Computed values

Formula; Space group; Case; Method; Remark; Result
BP; I-4m2; neutral B vacancy, under +1.6% of biaxial strain in the (001) plane, 32-atom cell; DFT (LDA); doubtful; "net spin magnetization integrated over the cell 0.000 μB; largest on-site spin moment 0.000 μB"
Ni2SbAs; #187; (11-20) surface, d_slab = 9.4 Å; DFT-PBEsol; -; electronic density of states near the Fermi level (within about 0.2 eV) 0.621 states/eV per atom
SnMg2GeO6; #146; indium substitutional on tin, 1/4 substitution; DFT-PBEsol; -; "calculated largest eigenvalue gap in the neighborhood of the Fermi level 2.175 eV; calculated electronic gap between occupied and empty levels 0.000 eV"
PbCsBrCl2; #123; -; PET-OMAD-S (machine-learned potential); -; B_0 22 GPa
Al3In2Sb5; #8; neutral missing indium atom (site 1 of 2), 30-atom supercell, referenced to the pure elements; DFT-PBE; doubtful; formation enthalpy 1.9 eV
AgCo2Ta; #225; -; DFT-PBE; -; "lattice parameter a 6.033 Å; theoretical density 12.30 g/cm³; mean NN distance 2.612 Å; minimum nearest-neighbour distance 2.612 Å"
ZnMnTe2; #160; neutral tellurium on the manganese site, supercell size: 28 atoms; DFT (LDA); not the ground state; "net spin magnetization integrated over the cell 28 μB; largest on-site spin moment 4.522 μB"
ZnCd4MgSe6; #6; -; DFT (LDA); -; "lattice parameter a 7.256 Å; cell length b 4.183 Å; length of lattice vector c 10.27 Å"
sodium thallide (NaTl); #227; (001) surface, d_slab = 11.2 Å; WC; doubtful; electronic density of states near the Fermi level (within about 0.2 eV) 0.432 states/eV per atom
TiHfN2; #123; -; DFT-PBEsol; -; cell volume per atom 10 Å^3/atom
wurtzite mercuric sulfide; -; -; DFT-PBE; -; "lattice parameter a 4.238 Å; length of lattice vector c 6.925 Å"
HfZrSO3; Amm2; -; SevenNet-0 (machine-learned potential); -; formation energy per atom -2.9 eV per atom
MnBi; P63/mmc; Sb substituting for Bi, 6.25% Sb; DFT (LDA); -; "net spin magnetization integrated over the cell 47.16 μB; largest on-site spin moment 2.946 μB"
Zn5Ta4; #139; silver substitutional on zinc (12-fold site), 10% Ag doping; DFT-PBE; -; electronic density of states near the Fermi level (within about 0.4 eV) 0.507 states/eV per atom
PtWTa2Ge4; #6; -; revPBE; -; calculated band-gap energy 0.0 eV
β-GaAlO3; C2/m; (100) surface, 17.9 Å film; DFT (LDA); -; valence band maximum below the vacuum level 7.4 eV
MoW; #74; (001) surface, d_slab = 4.4 Å; DFT-PBEsol; -; surface formation energy 3.2 J/m²
BaBe3O4; P-62c; Cl substituting for O (5-fold site), 1 in 32; DFT-PBE; -; "net spin magnetization integrated over the cell 1 μB; largest on-site spin moment 0.035 μB"
Al4TeSe2S; #156; neutral missing tellurium atom, 32-atom supercell, referenced to the pure elements; PBE+D3; doubtful: it includes the strain energy of another functional's geometry; formation enthalpy 1.9 eV
WTaC; #156; -; DFT-PBEsol; -; cell volume per atom 13 Å^3/atom
Zr3HfO8; #25; neutral hydrogen interstitial, 24-atom supercell, referenced to the pure elements; RPBE; doubtful: it includes the strain energy of another functional's geometry; formation enthalpy 3.0 eV
Cu2SrGe2; #139; (100) surface, d_slab = 4.2 Å; DFT-PBE; doubtful; electronic density of states near the Fermi level (within about 0.2 eV) 0.588 states/eV per atom
Ga5P4Sb; #119; -; SevenNet-0 (machine-learned potential); -; formation energy per atom -0.3 eV per atom
Sn3SiGe2C6; Cm; (010) surface, 15.3 Å film; DFT-r2SCAN; -; E_vac − E_CBM 4.5 eV